First-principles data

Ni₂CoGa (P4/mmm) / r²SCAN / volume 11.3 Å³ per atom
MnSnF₄ (Fdd2) / r2SCAN+U+rVV10 / computed band gap 4.18 eV
Ta2MoB2 (Cmmm), no spin / GGA-PBE / volume 12.3 Å³ per atom
U₄BeSi₃ (Pmm2) / r²SCAN / net moment 0.00 μB per atom
CrSbO3 (R3m) / r2SCAN+U / volume 12.5 Å³ per atom
calcium fluorotitanate (Fm3̄m) / DD-r2SCANH / excess of the least direct gap over the band gap by DD-r2SCANH 0.00 eV
alpha-sodium metathioantimonite / r²SCAN / energy of formation -0.81 eV per atom
bct5 elemental silicon / GGA-PBE / energy of formation 0.29 eV per atom